When tetragonal YScGe (space group I4/mmm, No. 139) is calculated with WC, the calculated bandgap is 0.00 eV.
We ran TM on orthorhombic Al2Ge3 (space group Fmmm, No. 69) and found that its electronic DOS in a window of about ±0.2 eV centered on the Fermi energy is 0.455 states/eV per atom.
We ran PBEsol on orthorhombic Au2MgGeS4 (space group Pmn2_1, No. 31) (remark: doubtful) and found that its harmonic average of the effective mass of holes over crystal directions is 0.699 m_e.
When rhombohedral Ti2HfVN4 (space group R3m, No. 160) ((0001) biaxial strain, ε = -3%) is calculated with MACE-MPA-0 (machine-learned potential), the strain energy E_s is 22.05 meV per atom and the mean biaxial stress (tension positive) is -12.00 GPa.